Calculated properties

Compound	Symmetry	Theory	Remark	Onset of direct absorption at 1 per μm [eV]	Calculated onset above band gap [eV]	Onset of direct absorption at 10 per μm [eV]	Direct absorption at 589 nm [per μm]	Efficiency of an ideal solar cell 0.5 μm thick by direct absorption [%]
Y2O2(O2)	C2/m, #12	r2SCAN shifted to the HSE06 gap	-	5.93	0.19	6.10	0.00	0.0
C12H12ClNO3	P-1, #2	r2SCAN+rVV10 shifted to the HSE06 gap	-	3.51	0.00	3.53	0.00	1.2
K2CeO3	C2/m, #12	r2SCAN shifted to the HSE06 gap	-	4.39	0.20	4.52	0.00	0.0
Na3BN2	P21/c, #14	r2SCAN shifted to the HSE06 gap	-	3.85	0.96	5.18	0.00	0.7
TlErCr2O8	P-3m1	r2SCAN shifted to the HSE06 gap	4f levels left out	4.10	0.25	4.18	0.00	0.0
AgCu4(AsO4)3	C2/c, #15	r2SCAN shifted to the HSE06 gap	-	3.41	0.06	3.55	0.00	1.7
Cu2Sc2Ge4O13	P21/m	r2SCAN shifted to the HSE06 gap	-	4.44	0.01	4.52	0.00	0.0
BiInO3	Pna21, #33	r2SCAN shifted to the HSE06 gap	-	4.30	0.13	4.36	0.00	0.0